arsenic(III) selenide (No. 12), substitutional vanadium on the As site, 4i site, CN = 6 (Se), mean d = 2.68 Å | r2SCAN+rVV10 with HSE06 band edges (remark: a charge may not be stable; this method missed its lab check on levels) | ZPL position for hole capture by a center of charge -1: 0.80 eV | Franck–Condon relaxation energy on hole trapping by the -1 charge state: 0.15 eV | spectral width of the emission at room temperature (h⁺ capture, initial q = -1): 0.20 eV
α-cristobalite SiO2(101) with a single-silanol density of 4.9 nm⁻², band of the Si-O stretch of O bonded to Hf and Si (mixed with the Hf-O stretch of O bonded to Hf and Si; one mode per cell) at the reacting site before the step O-HfI3* + NH3 → O-HfI2(NH2)* + HI (earlier: HfI4 binds at O-H and loses I as HI), 1.6 nm² per periodic cell | rev-vdW-DF2 | mean length of the bonds involved in the stretch: 1.633 Å
SiHF2* → SiHF* + F* on Si-terminated ZrSi2(021) (c < a < b) | rev-vdW-DF2 (remark: this method missed its lab check) | energy barrier for the surface reaction from the adsorbed initial state: 0.97 eV
an intermediate of the gas-phase ligand exchange Sc(Me-amd)Cp2 + AlH3 → ScH(Me-amd)Cp + AlH2Cp, singlet, with both the old and the new bonds; Me-amd: N,N'-dimethylacetamidinate | ωB97M-V//ωB97X-D3(BJ) (remark: not checked against measurements) | H(298 K) − ΣH(free reactants, 298 K): -47.0 kJ/mol
4H-carborundum, Hg_Si center, 4H polytype, charge 0, spin 1, on the hexagonal site of Si, about Cs symmetry, nucleus: C with 4 Si at 1.88 to 1.89 Å, 2.88 Å from the atom with the most spin, mean of 2 alike | hybrid DFT (HSE06) | ¹³C isotropic hyperfine parameter a_iso: 7.34 MHz | anisotropic ¹³C HFC A_aniso (A∥ = A_iso + 2A_aniso): 2.50 MHz | ∫(ρ↑ − ρ↓) dV over the atom's Voronoi cell: 0.045 electrons | site-projected net spin of s character (PAW sphere): 0.003 electrons | N_p↑ − N_p↓ in the atom's PAW sphere: 0.026 electrons
interstitial hydrogen in amorphous indium tungsten oxide (In:W = 14:1), model 4 (156 atoms/cell) | HISS (remark: a learned potential made the glass; not checked against measurements) | energy separation E_C − E_T for the +1/-1 transition between the lowest-energy sites of the two charge states: -0.38 eV
protolytic elimination of HCl from WO(CH3O)2Cl2 + CH3OH to form WO(CH3O)3Cl in the gas phase | transition-state theory with Eckart tunneling on r2SCAN-D4//ωB97X-D3(BJ) (remark: the same calculation in ωB97M-V missed its lab check on rates; overstated, as the saddle lies below the reactants) | log₁₀ of the rate coefficient in cm³ molecule⁻¹ s⁻¹ at 100 °C in the high-pressure limit: -12.4 | log₁₀ of the rate coefficient in cm³ molecule⁻¹ s⁻¹ at 200 °C in the high-pressure limit: -12.8 | log₁₀ of the rate coefficient in cm³ molecule⁻¹ s⁻¹ at 300 °C in the high-pressure limit: -13.1 | log₁₀ of the rate coefficient in cm³ molecule⁻¹ s⁻¹ at 400 °C in the high-pressure limit: -13.2
monoclinic HfO2 (P21/c), Lu on Hf's site next to Ta on Hf's site, charge +1, spin 1/2, about C1 symmetry, nucleus: O with 2 Hf at 2.14 to 2.16 Å and 1 Lu at 2.33 Å, with the most spin | hybrid DFT (HSE06) | smallest-magnitude principal value of the ¹⁷O hyperfine tensor: 74.8 MHz | ¹⁷O A-tensor eigenvalue of intermediate magnitude: 75.3 MHz | principal component of A(¹⁷O) with the largest absolute value: -283 MHz | core spin-polarisation contribution to A_iso(¹⁷O): 101 MHz
prereaction complex for the ligand exchange Nb(CH3)3F2(g) + Al(CH3)3(g) → Nb(CH3)4F(g) + Al(CH3)2F(g), in the singlet electronic state | ωB97M-V//ωB97X-D3(BJ) (remark: not checked against measurements) | H(298 K) − ΣH(free reactants, 298 K): -60.5 kJ/mol
wurtzite GaN (P63mc), Li on Ga's site next to Zn on Ga's site, charge -1, spin 1, about Cs symmetry, nucleus: Ga with 4 N at 1.90 to 1.95 Å, 1.95 Å from the atom with the most spin, mean of 2 alike | PBEsol on HSE06 geometries (remark: the isotropic part lacks core polarization) | ⁶⁹Ga isotropic hyperfine coupling: -36.0 MHz | b(⁶⁹Ga) (axial hf term, A∥ = a + 2b): 0.98 MHz
cluster of 5 Ti atoms on a MoS2 monolayer, lowest total energy among the structures sampled, no cluster-surface reaction | rev-vdW-DF2 (remark: the same calculation in r2SCAN+rVV10 missed its lab check; the intact adatom is only metastable; rests on an intact structure that is metastable against reacting with the surface) | energy gain per atom on clustering of isolated adatoms (positive if clustering is favourable): 1.23 eV | binding energy of one atom to the rest of the adsorbed cluster, relative to an isolated adatom (positive if bound): 1.66 eV
zinc-blende Si0.5Ge0.5, C_Si-H_i complex, an ordered alloy, charge 0, C3v symmetry, local vibrational mode: the highest of 4, mainly a stretch of C-H | RPBE at r2SCAN's lattice | harmonic mode frequency ω (64-site supercell, Brillouin zone sampled at one point): 2685 cm^-1
amorphous In-Zn oxide (In:Zn = 2:1), In atom (neighbours O at 2.11, 2.13, 2.21, 2.25, 2.28 and 2.28 Å; nearest metal In at 3.26 Å; 2.57 Å from the defect) at interstitial H (charge +1; as a hydroxyl; nearest metals Zn at 2.5 Å, In at 2.6 Å, In at 2.6 Å, Zn at 2.7 Å and In at 2.8 Å) | HSE06 on r2SCAN geometries (remark: such values missed their lab check, which had only other elements; a learned potential made the glass) | ¹¹⁵In NMR quadrupolar coupling parameter C_Q: 130 MHz | asymmetry parameter η of the electric field gradient tensor: 0.34
Al(acac)I2 adsorbed on Al-terminated Ni2Al3(10-11), acac: acetylacetonate | r2SCAN+rVV10//rev-vdW-DF2 (remark: the same calculation in rev-vdW-DF2 missed its lab check on binding energies; some starts fell apart, so it may be short-lived) | Gibbs adsorption energy within the harmonic approximation at 200 °C and 10 Pa: -1.54 eV | Gibbs adsorption energy within the harmonic approximation at 300 °C and 10 Pa: -1.21 eV | Gibbs adsorption energy within the harmonic approximation at 400 °C and 10 Pa: -0.89 eV
oxygen-deficient ferroelectric o-phase ZrO2 (Pca2_1), uncompensated, O-site vacancy fraction 3.12%, (001) film, 0% biaxial strain, Zr32O62 supercell, uniform switching with polar and spacer layers exchanging roles | DFT (r2SCAN) (remark: not checked against measurements) | switching barrier E_b: 43.5 meV per formula unit | reaction energy of polarization switching, E_final − E_initial, without dopant rearrangement: 14.1 meV per formula unit | ferroelectric polarization P_s along c, half of the total reversal 2P_s: 52.6 μC/cm2
aqueous cleavage of the Si-O bond of Si(OSiH3)(OH)2-OH (a cluster model of SiO2) by OH⁻, 3 extra explicit H2O, [etchant] = 1 M, associative pathway | PBE0-D3(BJ)/SMD//B3LYP-D4 (remark: this method missed its lab check) | free energy of the pre-reaction complex with respect to the isolated reactants at 25 °C: -19.3 kJ/mol | Gibbs free energy of the first transition state (Si-O bond formation) relative to the separated reactants at 25 °C: 39.4 kJ/mol | Gibbs free energy of the intermediate (adduct) relative to the separated reactants at 25 °C: 11.6 kJ/mol | G(TS2) − G(separated reactants) for Si–O bond breaking with H transfer at 25 °C: 43.0 kJ/mol | Gibbs energy ΔG of the post-reactive complex relative to the reactants at infinite separation (25 °C): -19.2 kJ/mol
amorphous organosilica (SiCOH) with a quarter of its siloxane linkages replaced by Si-CH2-Si (represented by Si32C16O48H32), reaction Si-C + H2S → Si-SH + H-C of one molecule with one Si-C bond, 1.87 Å bond selected for a low-energy activated complex, first shell of 2 O and 2 C for the attacked Si, 2 H and 2 Si for the leaving C, Si–C–neighbor angles 109°, 110°, 111° | rev-vdW-DF2 on r2SCAN+rVV10 geometries (remark: barely checked against measurements; the glass is a bond-switching model; probably about 0.2 eV too low, to judge by coupled cluster on molecules) | TS energy (relative to the isolated molecule and bare glass): 1.78 eV | barrier to reaction from the molecule's energetically most favourable state beside the bond: 2.36 eV
amorphous gallium-zinc oxide (1:5 Ga:Zn), Zn atom (neighbours O at 1.97, 1.99 and 2.03 Å; H at 1.56 Å; nearest metal Zn at 2.90 Å; 1.56 Å from the defect) at interstitial H (charge -1; as H on metal; nearest metals Zn at 1.6 Å, Ga at 2.6 Å, Zn at 2.7 Å, Zn at 3.0 Å and Ga at 3.0 Å) | DFT (r2SCAN) (remark: not checked against measurements; a learned potential made the glass; usually not the lowest form at this charge; includes a lasting rearrangement of the glass; without the cell's charged background, about 0.2 eV higher per unit of positive charge; with the core hole its sign may differ) | initial-state chemical shift of the Zn 1s binding energy from its mean in the defect-free film: 0.44 eV | Zn 1s binding energy shift in the initial-state approximation, relative to the same atom without the defect: 0.17 eV
interstitial oxygen in amorphous indium gallium oxide (In:Ga = 1:1), site whose q = 0 optimized structure is a peroxide, cation distances 1.94 Å (Ga) and 2.27 Å (In) for one O, 1.89 and 2.07 Å (both Ga) for the other | HISS (remark: a learned potential made the glass; not checked against measurements, and a related check on crystals missed; a single hole may be bound too weakly; one site in one model) | correlation energy U: -0.95 eV
beta-Ga2O3 (C2/m), S on O's site, on the O site with 3 Ga neighbours at a mean 1.91 Å, net spin 0 μB at charge +4 and 1 μB at charge +3, in a metastable form at charge +4 | HISS (remark: it has rearranged away from the named sites; the same atoms are lower as another defect; a lower electronic state was found; one charge is never the lowest (negative U); such values missed their lab check) | structural relaxation energy of the q = +4 state from the atomic positions of the q = +3 state: 3.67 eV
amorphous indium-gallium oxide (1:5 In:Ga), O vacancy holding one H (charge 0; as H on metal; the missing O was bonded to 1 In and 2 Ga; nearest metals Ga at 1.9 Å, In at 2.2 Å, Ga at 2.3 Å, Ga at 3.1 Å and Ga at 3.5 Å) | hybrid DFT (HSE06) (remark: not checked against measurements; a learned potential made the glass; a separate and much higher structure than the next lower charge's) | ΔE vs. the mean of the q+1 and q−1 charge states (state q never stable if ΔE > 0): 2.02 eV
gas-phase ion-pair formation e⁻ + SbCl3(NHMe2) → SbCl2(NHMe2)⁺ + Cl⁻ + e⁻ | PBE0-D3(BJ)//ωB97X-D3(BJ) (remark: not checked against measurements) | thermochemical threshold E_th(0 K): 6.07 eV
magnesia, Tc_Mg center, charge +1, spin 1, about D4h symmetry, nucleus: Tc with 6 O at 2.05 to 2.12 Å, part of the defect and with the most spin | PBEsol on HSE06 geometries (remark: not checked against measurements) | ⁹⁹Tc nuclear quadrupole coupling constant (NQCC), eQV_zz/h: -41.2 MHz
Si-C bond rupture in the SiF3-CH2OH model cluster by HF(aq), representing a pristine or plasma-processed low-k film, 3 extra explicit H2O, [etchant] = 1 M, associative pathway | LC-ωPBE-D3(BJ)/SMD//B3LYP-D4 (remark: this method missed its lab check; the change with temperature is unreliable) | base-10 logarithm of the per-bond Eyring rate in s⁻¹ at 80 °C and an etchant concentration of 1 mol L⁻¹: -6.6
amorphous oxide with a metal composition of In:Ga:Zn = 3:1:1, O atom (bonded to 3 In and 1 Zn; 3.38 Å from the defect) at interstitial H (charge -1; as H on metal; nearest metals Zn at 1.6 Å, In at 2.3 Å, In at 2.6 Å, Zn at 3.7 Å and Ga at 3.7 Å) | DFT (r2SCAN) (remark: such values missed their lab check; a learned potential made the glass; usually not the lowest form at this charge; includes a lasting rearrangement of the glass) | ¹⁷O quadrupole coupling constant (C_Q): -2.22 MHz | asymmetry parameter η of the electric field gradient tensor: 0.50
a free-standing (100) film of 6 cation layers cut from non-polar orthorhombic (Pbcn) Hf0.5Zr0.5O2, indexed on a 4.9 × 5.7 × 5.2 Å cell, Hf and Zr in alternate planes, with 1 HF taken up on each face per 30 Å² cell | r2SCAN+rVV10 (remark: not checked against measurements) | effective coordination number (ECoN) of cation layer 1, counted from the surface (average of the two surfaces): 5.2 | effective coordination number (ECoN) of cation layer 2, counted from the surface (average of the two surfaces): 5.9 | effective coordination number (ECoN) of cation layer 3, counted from the surface (average of the two surfaces): 5.8
amorphous oxide with a metal composition of In:Ga:Zn = 3:2:1, O atom (bonded to 2 In and 1 Ga; 2.75 Å from the defect) at an O vacancy with one H 2.0 Å away (charge -1; as H on metal; the missing O was bonded to 3 In and 1 Ga; the metals nearest to the vacant site are Ga at 1.8 Å, In at 1.8 Å, In at 2.2 Å, In at 2.4 Å and Ga at 3.8 Å) | LAK on r2SCAN geometries (remark: such values missed their lab check; a learned potential made the glass; it may ionize in a larger cell; metals trap two of the electrons, and in HSE06 such forms are almost never as stable as charge +1) | ¹⁷O quadrupole coupling constant (C_Q): 4.56 MHz
oxygen vacancy with incorporated nitrogen near the interface between amorphous HfO2 and the amorphous SiO2 beneath it, 1.2 Å from interface 1 on the amorphous HfO2 side | hybrid DFT (HSE06) (remark: one site in one model; the passivant doesn't stay bonded at the defect; includes a wider rearrangement of the stack; an unsure charge correction; this method missed its lab check) | thermodynamic transition level ε(+5/+2) relative to the valence band maximum of amorphous HfO2: 1.65 eV
the gas-phase ligand exchange Ni(Me-amd)2 + BH3 → NiH(Me-amd) + BH2N(C(CH3)(NCH3))(CH3), Me-amd: N,N'-dimethylacetamidinate | PW6B95-D3(BJ)//ωB97X-D3(BJ) (remark: not checked against measurements; spin-contaminated) | ΔH_TS (298 K, singlet, step 2 of 2, vs. separated reactants): -91.4 kJ/mol
reaction S(O)2(OH)(OOH) + SiH2(GeH3)2 → H2SO4 + SiH(OH)(GeH3)2 in aqueous solution, undissociated species, c = 1 mol/L, pure H2O as implicit solvent only | ωB97M-V/C-PCM//B3LYP-D4 (remark: checked against only a few measurements) | reaction free energy at 25 °C: -420.4 kJ/mol
amorphous HfO2 on monolayer WSe2, W atom (bonded to 1 H at 1.88 Å and 5 Se at 2.49 to 2.53 Å; bonded to the added H; 3.1 Å into the monolayer WSe2 from the other interface) at a Se vacancy with added 2 H (charge -1; spin moment 1 μB; 2.0 Å into the monolayer WSe2 from the interface) in a stack | HSE06 ΔSCF on HSE06+D3(BJ) geometries (remark: atoms' shifts narrowly missed their lab check; one small model of the interface; the mean of any spin-split line) | W 4f BE shift with respect to the mean line of pristine 1L WSe2: -0.56 eV
slab of Ge(111) whose top-layer atoms are each capped with one H, etch step (*Ge)GeH2(OH) + HCl(g) → *GeH + GeH2Cl(OH)(g) (HCl breaking the last Ge-Ge back bond), A_cell = 1.25 nm² | transition-state theory on HSE06-D3(BJ)//r2SCAN+rVV10 with a ωB97M-V cluster correction (remark: r2SCAN+rVV10 missed its lab check on barriers) | log base 10 of the number of barrier crossings per second per open site from the gas at 25 °C and 1 Torr: -21.4 | log base 10 of the number of barrier crossings per second per open site from the gas at 250 °C and 1 Torr: -11.1 | log base 10 of the number of barrier crossings per second per open site from the gas at 600 °C and 1 Torr: -5.5 | base-10 logarithm of the first-order rate constant in s⁻¹ for reaction of the adsorbed reactant at 25 °C: -17.6 | base-10 logarithm of the first-order rate constant in s⁻¹ for reaction of the adsorbed reactant at 250 °C: -4.9 | base-10 logarithm of the first-order rate constant in s⁻¹ for reaction of the adsorbed reactant at 600 °C: 1.9